Within HSE06, LiAu<sub>3</sub>S<sub>2</sub> (R-3m) is found to have a calculated electronic band gap of 3.00 eV.